Computed values

Within HSE06 with PBE spin-orbit shift and PBE potential alignment, SiGe/Ge7Sn (−2% strain) with Si–Si pairs (remark: positive if it keeps its carrier in the second material) is found to have a VBO of 0.417 eV and a CBO of 0.106 eV.
AlGaP2 on −2%-strained SiGe (cation first) was studied in our DFT code (PBE) (remark: positive if it keeps its carrier in the second material), where its VBO equals 1.33 eV and its CBO equals 0.0242 eV.
Within VASP (PBE), AlInP2 on −1%-strained GaAs (cation first) (remark: positive if it keeps its carrier in the second material) is found to have a VBO of 0.588 eV and a CBO of 0.498 eV.
Within our DFT code (r2SCAN), In2PAs on +0%-strained AlGa3Sb4 (cation first) (remark: positive if it keeps its carrier in the second material) is found to have a VBO of 0.490 eV and a CBO of -0.721 eV.
the interface between Ge7Sn and underlying SiGe3 held at −1.2% strain was studied in VASP (PBE) (remark: positive if it keeps its carrier in the second material), where its VBO equals -0.448 eV and its CBO equals -0.264 eV.
GaInP2 on Ga4PAs3 at +2.1% strain, cation first was studied in VASP (LAK) (remark: positive if it keeps its carrier in the second material), where its VBO equals 0.296 eV and its CBO equals 0.109 eV.
Within HSE06 with PBE spin-orbit shift and PBE potential alignment, AlIn3As3Sb on +0%-strained AlGa3Sb4 (cation first) (remark: positive if it keeps its carrier in the second material) is found to have a VBO of 0.364 eV and a CBO of -0.722 eV.
Al4PSb3 on GaSb at +0% strain, cation first was studied in our DFT code (LDA) (remark: positive if it keeps its carrier in the second material), where its VBO equals 0.448 eV and its CBO equals 0.395 eV.
GaIn3As4 on +0.5%-strained In2PAs (cation first) was studied in our DFT code (LDA) (remark: positive if it keeps its carrier in the second material), where its VBO equals -0.113 eV and its CBO equals -0.255 eV.
ZnSe on Ga3InAs4 at +0% strain, cation first was studied in HSE06 with PBE spin-orbit shift and PBE potential alignment (remark: positive if it keeps its carrier in the second material), where its VBO equals 1.15 eV and its CBO equals 0.188 eV.
Mg2ZnCdSe4 on +0%-strained GaInAs2 (cation first) was studied in VASP (LAK) (remark: positive if it keeps its carrier in the second material), where its VBO equals 1.67 eV.
Within our DFT code (r2SCAN), AlAs on +0.5%-strained GaAs (cation first) (remark: positive if it keeps its carrier in the second material) is found to have a VBO of 0.466 eV and a CBO of 0.414 eV.
Within our DFT code (LDA), InAs on +1%-strained GaIn3PAs3 (cation first) (remark: positive if it keeps its carrier in the second material) is found to have a VBO of -0.137 eV and a CBO of -0.157 eV.
Within HSE06 with PBE spin-orbit shift and PBE potential alignment, AlGaIn2As4 on +0.25%-strained AlGa3As2Sb2 (cation first) (remark: positive if it keeps its carrier in the second material) is found to have a VBO of 0.373 eV and a CBO of -0.0786 eV.
AlGaAs2/GaAs (anion first, ε = −1.3% in GaAs) was studied in HSE06 with PBE spin-orbit shift and PBE potential alignment (remark: positive if it keeps its carrier in the second material), where its VBO equals 0.271 eV and its CBO equals 0.148 eV.
Ga4PSb3 on +1%-strained Ga3InAs4 (cation first) was studied in our DFT code (PBE) (remark: positive if it keeps its carrier in the second material), where its VBO equals -0.500 eV and its CBO equals 0.275 eV.
Al2Ga2AsSb3 on +1%-strained Ga3InAs4 (cation first) was studied in our DFT code (PBE) (remark: positive if it keeps its carrier in the second material), where its VBO equals -0.390 eV and its CBO equals 0.344 eV.
AlP/Si with a cation-terminated interface at +0% strain was studied in our DFT code (PBE) (remark: positive if it keeps its carrier in the second material), where its VBO equals 1.27 eV and its CBO equals -0.317 eV.
Within our DFT code (r2SCAN), InP on +0%-strained In2PAs (cation first) (remark: positive if it keeps its carrier in the second material) is found to have a VBO of 0.0961 eV and a CBO of 0.290 eV.
In2PSb on +0.1%-strained InSb (cation first) was studied in VASP (LAK) (remark: positive if it keeps its carrier in the second material), where its VBO equals 0.0532 eV and its CBO equals -0.323 eV.
Within VASP (LAK), In2PSb on +0.1%-strained GaSb (cation first) (remark: positive if it keeps its carrier in the second material) is found to have a VBO of 0.287 eV and a CBO of -0.425 eV.
the Si-on-SiGe heterojunction with a strain of −1% in the SiGe was studied in VASP (LAK) (remark: positive if it keeps its carrier in the second material), where its VBO equals 0.381 eV and its CBO equals -0.302 eV.
Within VASP (LAK), Al2In2AsSb3 on −2.2%-strained Ga3InSb4 (cation first) (remark: positive if it keeps its carrier in the second material) is found to have a VBO of 0.368 eV and a CBO of 0.0768 eV.
MgZn3Se4 on +0.4%-strained Ga3InAs4 (cation first) was studied in our DFT code (r2SCAN) (remark: positive if it keeps its carrier in the second material), where its VBO equals 1.35 eV and its CBO equals 0.175 eV.